r2SCAN+U+rVV10 gives trigonal Cl6 Ir1 Ni1 [P-31c, #163] a principal EFG component V_zz at the Ir site of 3.14 ×10²¹ V/m² and an Ir-site field-gradient asymmetry parameter of 0.00.